Within r²SCAN, orthorhombic Ag2BiO3 (#34) is found to have a r2SCAN electronic dielectric constant of 8.46.
Within HSE06, on the structure from HSEsol, of the electrons alone, at long wavelengths, tetragonal AsBeNa (#129) is found to have a refractive index from the HSE06 hybrid functional of 2.700 and a HSE06 birefringence of 0.312.
Within optB86b-vdW, monoclinic Pt3Se4Te2 (#12) is found to have a heat of formation of -0.36 eV per atom.
Within r²SCAN, cubic AgCaCdMg (#216) is found to have a mean atomic volume of 22.8 Å^3/atom.